Computed values

1. monoclinic ordered Cs0.5Na0.5InBr2 in P2/m, monoclinic: DFT (PBEsol) lowest optical phonon at the zone centre (negative if imaginary) -31.39 cm⁻¹, mean electronic relative permittivity 3.999, long-wavelength refractive index (mean over directions) 2.000